formula	case	method	remark	result
activated complex in the gas-phase protolytic reaction between Ta(CH3O)Cl4 and CH3OH that yields Ta(CH3O)2Cl3 and HCl	via the spin-singlet route	ωB97X-D3(BJ)	-	length of the forming H–Cl bond 1.39 Å; Mayer bond order of the incipient H···Cl bond 0.74
germanium-I	complex of substitutional N and an O interstitial defect, at the measured lattice, charge -1, C1 symmetry, local vibrational mode: the 2nd highest of 4	r2SCAN	-	fraction of the mode's kinetic energy localized on the defect's N atom 0.90; mode KE fraction on one Ge (1.76 Å from defect O) 0.04; mode KE fraction on one Ge (1.91 Å from defect N) 0.04; fraction of the mode's kinetic energy localized on the defect's O atom 0.03; angle between ⟨110⟩ and the displacement of the defect N atom 7 °
SiHCl3 adsorbed on hydroxylated bixbyite In2O3(111), with 3.4 bridging OH per nm²	coverage 0.56 per nm², intact	r2SCAN+rVV10	-	shortest bond from adsorbate Cl to surface In 2.67 Å; shortest bond from adsorbate Si to surface O 1.68 Å; largest adsorption-induced change in Si-Cl bond length 0.309 Å; largest adsorption-induced change in Si-H bond length 0.035 Å
adsorbate-free Ir(111) surface	ordered monolayer of C6H6O (R-OH → RO* + ½ H2, R = phenyl)	rev-vdW-DF2	not checked against measurements; a thicker slab probably binds a little more strongly; a small difference, which magnifies errors	ΔE_rxn per additional molecule for a coverage change from 4.49 to 5.24 nm⁻² (exothermic if negative) 0.4 eV
O vacancy near the interface of amorphous HfO2 on one-layer WSe2	z = 4.6 Å into a-HfO2 (z = 0 at interface 1), bonding neighbors: 4 Hf	HSE06+D3(BJ)	one site in one model; this method missed its lab check	A_iso(177Hf) of the atom with the highest spin population, q = +1 141.4 MHz
HNMe2 adsorbed on GaN(0001), with H on three in four of the top Ga atoms	molecular adsorption, coverage 0.95 nm⁻²	RPBE-D3//r2SCAN+rVV10	not checked against measurements; the slab has an unscreened polarization field; a bond of the surface opens	binding energy to the surface (negative if bound) -1.57 eV
all-amorphous HfO2-on-Al2O3 stack	Hf atom (bonded to 5 O at 1.89 to 2.37 Å; 1.7 Å from the defect's centre; 0.5 Å into the amorphous HfO2 from the interface) at an O vacancy (charge 0; 0.5 Å into the amorphous HfO2 from the interface) in a stack	HSE06 ΔSCF	atoms' shifts narrowly missed their lab check; one small model of the interface; the frozen core made Hf's shifts 21% too large in test molecules	Hf 4f BE shift (reference: mean peak position inside the amorphous HfO2, defect absent) -0.42 eV
reaction Ru(chd)(CO)3* → Ru(cyclo[CH2CHCHCHCHCH])(CO)3* + H* on Ru(10-15) precovered with 11.8 H per nm²	1.69 nm² cell, chd: 1,3-cyclohexadiene	rev-vdW-DF2	this method missed its lab check on clean surfaces' barriers; an adsorbed state may be short-lived	activation energy from the adsorbed reactant 0.67 eV
indium zinc oxide (amorphous, 2 In per 1 Zn)	O atom (of a hydroxyl; neighbours In at 2.11 Å (which has 5 O), In at 2.28 Å (6 O); H at 0.994 Å; 0.99 Å from the defect) at interstitial H (charge +1; as a hydroxyl; nearest metals Zn at 2.5 Å, In at 2.6 Å, In at 2.6 Å, Zn at 2.7 Å and In at 2.8 Å), smeared by 1 eV, energy axis anchored to the peak position measured for ZnO	r2SCAN with half a core hole	such values missed their lab check; a learned potential made the glass	O K-edge XANES onset energy at σ = 0.25 Mb 532.52 eV; O K-edge XAS centroid (528–548 eV) 539.73 eV; 1st peak energy in O K-XANES (of 2 peaks) 534.4 eV; O K-edge XAS peak position (peak 2 of 2) 539.9 eV
polar orthorhombic zirconium oxide	Ti at the Zr position	DD-RSH-CAM	this charge state isn't settled	nearest-neighbour Ti–O distance, charge state -4 2.16 Å; Ti displacement from the ideal lattice site, charge state -4 0.08 Å
gaseous BF(CH3)2	-	ωB97X-D3(BJ)	-	permanent dipole moment 1.46 D
H2 adsorbate on Mo(110) precovered with ethylcyclopentadienyl at an areal density of 2.3 nm⁻²	supercell area of 1.75 nm²	optB88-vdW//rev-vdW-DF2	the same calculation in rev-vdW-DF2 missed its lab check on clean surfaces; an adsorbed state may be short-lived; it may split as it lands; the clean surface's cell may differ in width	shift in adsorption energy vs. the clean surface (positive if weaker) 0.25 eV
amorphous ZrB2 with one added Hf atom	relaxed from the largest voids, site-averaged	RPBE on r2SCAN geometries	not checked against measurements; a learned potential made the glass; the glass settled further at some sites	insertion energy relative to bulk Hf 0.10 eV
reaction of HF2⁻(aq) with the low-k SiOCH model cluster Si(CH3)(OH)2-CH3 that cleaves the Si–C bond	associative attack at 1 molar etchant, with 3 more water molecules included explicitly	ωB97M-V/C-PCM//B3LYP-D4	this method missed its lab check; the change with temperature is unreliable	log10 of the pseudo-first-order Eyring rate constant per bond in s⁻¹ at 80 °C and 1 mol/L etchant -11.6
reaction Co(CH3C(O)CHC(CH2)O)(acac)2* → Co(acac)2* + CH3C(O)CHC(CH2)O* on Al/Co-terminated CoAl(110)	acac: acetylacetonate	RPBE//rev-vdW-DF2	this method puts whole depositions too far uphill; close to its periodic image, so may depend on the cell's size; the program warned about an electronic state	ΔrE for separately adsorbed species -1.45 eV
antiferrodistortive strontium titanium oxide	Os at the Ti position, total magnetic moment 3 μB for q = +1 and 2 μB for q = 0	HSE06	depends on the cell's size; may include a distortion of the host itself; such energies were too low in their lab check	vertical absorption energy for exciting an electron from the defect at charge 0 to the conduction band 1.61 eV; vertical emission energy for radiative capture of a hole by the defect in charge state 0 1.74 eV